{"compound": "monoclinic HfO2", "system": "ruthenium at an interstitial site (Ru_i), in the most stable geometry along its diffusion pathway", "method": "DFT-r2SCAN", "remark": "the supercell may bias an open shell's anisotropy; not checked against measurements", "lowest eigenvalue of the elastic dipole tensor in charge state +1, with the Fermi level at the VBM (positive for lattice expansion) [eV]": 4.4, "P2 (principal elastic dipole components ordered P1 ≤ P2 ≤ P3, positive = expansive), q = +1, EF = E_VBM [eV]": 11.8, "most positive principal value of the elastic dipole tensor for charge state +1, Fermi level pinned at the VBM (positive for an expansive defect) [eV]": 17.0}